Q: What does transition-state theory on optB88-vdW//r2SCAN+rVV10 give for tris(acetylacetonato)rhodium adsorbed on clean (0001) surface of ruthenium (A = 1.57 nm² per cell) (remark: not checked against measurements; crowded by its periodic images; the adsorbed molecule has a nearly broken bond)?
A: The Arrhenius activation energy E$_{a}$,des for desorption of the intact molecule, T = 250 °C is 3.54 eV, the log10 k$_{des}$ (k$_{des}$ in s⁻¹) for desorption of the intact molecule at 150 °C is -19.6, the log10 k$_{des}$ (k$_{des}$ in s⁻¹) for desorption of the intact molecule at 250 °C is -11.5, the log10 k$_{des}$ (k$_{des}$ in s⁻¹) for desorption of the intact molecule at 350 °C is -6.1 and the log10 k$_{des}$ (k$_{des}$ in s⁻¹) for desorption of the intact molecule at 450 °C is -2.2.

Q: What does transition-state theory on optB88-vdW//r2SCAN+rVV10 give for the reaction O-H* + Ni(dmap)2 → O-Ni(dmap)* + Hdmap (Ni(dmap)2 = bis(1-dimethylamino-2-propoxo)nickel) on amorphous SiO2 with 4.1 OH per nm² (1.45 nm² cell, gas at 10 Pa) (remark: r2SCAN+rVV10 missed its lab check on sticking probabilities; a spin crossing wasn't calculated; a structure isn't fully relaxed; an unconfirmed saddle; its electronic state is in doubt; one patch of a glass that a learned potential made; the path was followed in a higher electronic state; the slab has a lower form; with estimated vibrations)?
A: The Arrhenius activation energy E$_{a}$ with the adsorbed state as initial state, T = 250 °C is 0.57 eV, the log10 of the first-order rate constant for reaction of the adsorbed species, in s⁻¹, at 250 °C is 4.4, the log10 of the rate constant of the reverse reaction in s⁻¹ at 250 °C is 11.4 and the log10 of the reactive sticking probability at 250 °C is 0.0.

Q: What does transition-state theory on ωB97M-V//r2SCAN+rVV10 give for the reaction HfCp(NMe2)3 → Hf(C5H5)(NMe2)2* + NMe2* (HfCp(NMe2)3 = (cyclopentadienyl)tris(dimethylamido)hafnium) on amorphous HfO$_{2}$ surface with 6.7 F atoms per nm² (surface cell area 1.19 nm², p = 10 Pa) (remark: r2SCAN+rVV10 missed its lab check on sticking probabilities; a higher saddle may lie on the way; no saddle was found; one patch of a glass that a learned potential made; the slab has a lower form)?
A: The log10(forward TOF / s⁻¹) at 250 °C, without the back reaction is 4.1.

Q: What does optB88-vdW//r2SCAN+rVV10 give for the reaction LaCp3 → C15H14La* + H* (by C-H scission, with the H going to the surface's N; LaCp3 = tris(cyclopentadienyl)lanthanum) on clean (100)-oriented TiN surface (A = 1.16 nm² per cell) (remark: not checked against measurements)?
A: The ΔE$_{r}$ for forming the adsorbed products from the non-interacting reactants is -0.49 eV.

Q: What does transition-state theory on rev-vdW-DF2//r2SCAN+rVV10 give for the reaction Mo(C6H6)2 → C12H11Mo* + H* (by C-H scission) at a full inhibitor layer of aniline (bound by aniline → C6H6N* + ½ H2; 2.7 per nm²) on bare W(110) (1.48 nm² cell, gas at 10 Pa) (remark: not checked against measurements; a structure isn't fully relaxed; the inhibitors move aside, over an unknown barrier; with estimated vibrations)?
A: The log10 of the reactive sticking probability at 250 °C is -8.9.

Q: What does rev-vdW-DF2//r2SCAN+rVV10 give for the reaction MoCl5 → MoCl4* + Cl* at a full inhibitor layer of butanethiol (bound by BuSH → C4H9S* + ½ H2; 6.1 per nm²) on clean (0001) surface of cobalt (A = 1.47 nm² per cell) (remark: not checked against measurements; a surface atom is drawn up, over an unknown barrier; from a constrained structure, not a true saddle; the adsorbed precursor is ionized, so this holds only at about one per cell)?
A: The barrier height measured from the adsorbed state is 3.35 eV.

Q: What does rev-vdW-DF2//r2SCAN+rVV10 give for the reaction Ru(tmm)(CO)3 → C7H5O3Ru* + H* (by C-H scission, on the surface's metal atoms; Ru(tmm)(CO)3 = tricarbonyl(trimethylenemethane)ruthenium) on Cl(0.5 ML, fourfold hollow)/Cu(100) in a c(2×2) structure (A = 1.01 nm² per cell) (remark: not checked against measurements)?
A: The ΔE$_{r}$ for forming the adsorbed products from the non-interacting reactants is 1.99 eV.